Simulation summary

[HSE06 + Boltzmann transport with a constant relaxation time] La3Rh4Ge4 (Immm), r2SCAN structure, axes a < b < c (remark: the same calculation in r2SCAN missed its lab check on Hall coefficients for a constant mean free path; so anisotropic that a polycrystal's value can lie far from the mean): ordinary weak-field Hall coefficient at 295 K (negative if electron-like) (field along a) = 14.0 ×10⁻¹⁰ m³/C, ordinary weak-field Hall coefficient at 295 K (negative if electron-like) (field along b) = -1.73 ×10⁻¹⁰ m³/C, ordinary weak-field Hall coefficient at 295 K (negative if electron-like) (field along c) = -2.96 ×10⁻¹⁰ m³/C, ordinary weak-field Hall coefficient at 295 K (negative if electron-like) (averaged over directions) = 3.09 ×10⁻¹⁰ m³/C